DFT results

RuCoGa2 [Fm-3m], (110)-oriented surface, film thickness 4.1 Å by HSE12s (remark: doubtful) → work function Φ 4.4 eV
ordered MoSe0.5Te1.5 [Pm], two-dimensional structure, 1 ML by r2SCAN+rVV10+SOC (remark: doubtful) → work function Φ 4.5 eV
Pd2AgSn4 [R-3m], (10-11)-oriented surface, film thickness 7.5 Å by hybrid DFT (HSE06) → work function Φ 4.3 eV
Ta4C2SbAs [P-6m2], (11-20)-oriented surface, film thickness 6.6 Å by hybrid DFT (HSE06) → work function Φ 4.3 eV
Ag2In2Sn [P4/mbm], (100)-oriented surface, film thickness 16.4 Å by DFT (r2SCAN) → work function Φ 4.2 eV
LaRu2GeSi [I4mm], (100) surface, 8.5 Å film by DFT (LDA) → work function Φ 4.4 eV
YSc2Al [P4mm], (110)-oriented surface, film thickness 4.7 Å by hybrid DFT (HSE06) → work function Φ 3.0 eV
Ce2Ru2Al, (010) film, about 10 Å thick, with Lu for the outermost Ce by hybrid DFT (HSE06) (remark: doubtful: the cells may differ in a second way, such as a distortion that only some of them made, so their differences needn't come from the stated change) → work function Φ 3.1 eV
Pt5Cu4 [I4/mmm], (100)-oriented surface, film thickness 12.1 Å by DFT (LDA) → work function Φ 5.2 eV
Hf2IrSi2 [P4/mbm], (100) surface, 6.2 Å film by DFT (PBEsol) → work function Φ 4.2 eV
Sr6Pt2Au [P-31m], (10-10) surface, 12.9 Å film by hybrid DFT (HSE06) → work function Φ 2.7 eV
Sc4Rh2Ga [R-3m], (0001)-oriented surface, film thickness 21.8 Å by DFT (r2SCAN) → work function Φ 2.8 eV